First-principles data

Formula & Space group & Functional & Mean density of states in a window of roughly ±0.4 eV centred on E$_F$ [states/eV per atom] \\
\hline
Pt$_4$GeSi & P4/mmm & PBEsol & 0.266 \\